r²SCAN, from the optical spectrum predicts that Co2Ga3 (P-3m1) has an intraband plasma energy ħω_p of 4.76 eV.
r²SCAN, from the optical spectrum predicts that K$_{2}$C$_{8}$Br (R-3m, rhombohedral) has an intraband plasma energy ħω_p of 3.39 eV.